Calculated properties

Compound; Space group; System; Method; Result
C3Mo2Ta2; P-1; neutral Ta on the Mo site, 28-atom cell; DFT-HSE06; mean density of states in a window of roughly ±0.4 eV centred on EF 0.294 states/eV per atom
CaC6; R-3m; Zr substituting for Ca, 1 in 8; DFT-HSE06; mean density of states in a window of roughly ±0.4 eV centred on EF 0.151 states/eV per atom
Ge2Hf3Pd4Si2; C2/m; Ta replacing Hf (13-fold site), 1 in 9; DFT-r2SCAN; mean density of states in a window of roughly ±0.4 eV centred on EF 0.338 states/eV per atom
δ-Al3Ni2; -; Sn replacing Al (11-fold site), 1 in 18; DFT-PBEsol; mean density of states in a window of roughly ±0.4 eV centred on EF 0.273 states/eV per atom
GaLaNPd; P4/nmm; neutral Ga on the Pd site, 32-atom cell; HSE12; mean density of states in a window of roughly ±0.4 eV centred on EF 0.234 states/eV per atom
CGe3Si4; P3m1; Sn replacing C, 1 in 4; GFN1-xTB (tight binding); mean density of states in a window of roughly ±0.4 eV centred on EF 0.335 states/eV per atom
Co2Cu2NiRu3; C222; Au replacing Co (site 2 of 2), 1 in 8; BEEF-vdW; "mean density of states in a window of roughly ±0.4 eV centred on EF 1.298 states/eV per atom; spin polarization near EF -19.56 %; net spin magnetization integrated over the cell 15.51 μB; maximum local spin moment 1.425 μB"
GeTaV; P-62m; -; rSCAN; "mean density of states in a window of roughly ±0.4 eV centred on EF 0.360 states/eV per atom; spin polarization near EF -18.40 %; maximum local spin moment 1.402 μB"
UNi2P2; I4/mmm; Zn substituting for Ni, 1 in 10; HISS; "mean density of states in a window of roughly ±0.4 eV centred on EF 0.347 states/eV per atom; spin polarization near EF -2.37 %; net spin magnetization integrated over the cell 12.59 μB; maximum local spin moment 1.998 μB"
GaNaTe2; C2/m; -; WC; mean density of states in a window of roughly ±0.4 eV centred on EF 0.377 states/eV per atom
C4GaTi8; I4/m; Zr replacing Ti (site 2 of 2), 6.25% Zr; DFT-r2SCAN; mean density of states in a window of roughly ±0.4 eV centred on EF 0.553 states/eV per atom
Al3IrMg2; R-3m; neutral interstitial H atom, 24-atom cell; DFT-PBEsol; mean density of states in a window of roughly ±0.4 eV centred on EF 0.349 states/eV per atom
Ni4UZn; F-43m; -; HSEsol; mean density of states in a window of roughly ±0.4 eV centred on EF 0.664 states/eV per atom
Cd5S3Se2; Immm; -; DFT-PBEsol; mean density of states in a window of roughly ±0.4 eV centred on EF 0.248 states/eV per atom
AlGaNbTi; Pmmm; Zn replacing Al, 1 in 8; DFT-r2SCAN; mean density of states in a window of roughly ±0.4 eV centred on EF 0.524 states/eV per atom
MoTa14W; P4/mmm; neutral interstitial H atom, 32-atom cell; DFT-PBEsol; mean density of states in a window of roughly ±0.4 eV centred on EF 1.113 states/eV per atom
GeHf2; I4/mcm; Mg replacing Ge, 1 in 8; MS1; mean density of states in a window of roughly ±0.4 eV centred on EF 0.540 states/eV per atom
BLaPt2; P3212; -; TM; mean density of states in a window of roughly ±0.4 eV centred on EF 0.324 states/eV per atom
CrNb3; Fm-3m; Mn replacing Cr, 1 in 8; HSE12s; mean density of states in a window of roughly ±0.4 eV centred on EF 0.913 states/eV per atom
L21 AlCu2Hf; -; Au replacing Cu, 1 in 16; DFT-HSE06; mean density of states in a window of roughly ±0.4 eV centred on EF 0.248 states/eV per atom
CMgTi2; R-3m; N replacing C, 1 in 7; optB88-vdW; mean density of states in a window of roughly ±0.4 eV centred on EF 0.626 states/eV per atom
Al6Ti7; R-3m; neutral missing Ti atom (15-fold site), 52-atom cell; DFT-HSE06; mean density of states in a window of roughly ±0.4 eV centred on EF 0.506 states/eV per atom
Fe5Ni2Pd2Pt; P4mm; Pb replacing Pd (site 1 of 2), 25% Pb; DFT-PBEsol; "mean density of states in a window of roughly ±0.4 eV centred on EF 0.825 states/eV per atom; spin polarization near EF -51.91 %; net spin magnetization integrated over the cell 31.21 μB; maximum local spin moment 2.877 μB"
Ba3Cu2Si4; C2/m; neutral Si self-interstitial, 27-atom cell; MS1; mean density of states in a window of roughly ±0.4 eV centred on EF 0.383 states/eV per atom